First-principles data

crystal & space group & case & theory & result \\
\hline
kesterite ZnCu2GeS4 (101) surface & - & - & DFT-r2SCAN & surface formation energy 0.54 J/m2 \\
Al3NaSi2F18 & P-3m1 & - & DFT-HSE06 & calculated band gap 9.14 eV \\
Hf6AgHg & Pm-3 & (201) surface & r²SCAN+rVV10 & work function 3.98 eV \\
RhNi2Y3Sb3 & Imm2 & - & DFT-r2SCAN & bulk modulus K 100 GPa \\
Rh6Co5Ge (10-10) surface & P-3m1 & - & DFT-r2SCAN & surface formation energy 1.93 J/m2 \\
HfMgHo2O6 & P21/c & - & DFT-r2SCAN & D_calc 8.74 g/cm3 \\
LaKSiO4 & P21/c & - & DFT-r2SCAN & net magnetization 0.00 μ_B/atom \\
HfMgLi2O4 & P2/c & - & DFT-r2SCAN & bulk modulus K 114 GPa \\
NbHf2O2N3 (010) surface & Cmcm & - & DFT-r2SCAN & surface formation energy 1.32 J/m2 \\
WAg3AsSe3 & R3m & - & r²SCAN+rVV10 & E_form -0.06 eV atom⁻¹ \\
IrNiAs2Se2 (100) surface & P21 & spin polarisation off & DFT-r2SCAN & surface formation energy 0.84 J/m2 \\
Rh2InAl & P4/mmm & (110) surface & DFT-r2SCAN & surface formation energy 1.69 J/m2 \\
Al2ZnMgO5 (01-11) surface & P3m1 & - & DFT-r2SCAN & surface formation energy 1.35 J/m2 \\
Co5CuTe8 & F-43m & - & DFT-r2SCAN & bulk modulus K 73 GPa \\
Sc2Ge2Te5 & P-3m1 & - & r²SCAN+rVV10 & bulk modulus K 36 GPa \\
Ca6NiCu5As6 & P-62m & - & DFT-HSE06 & average volume per atom 20.0 Å³/atom \\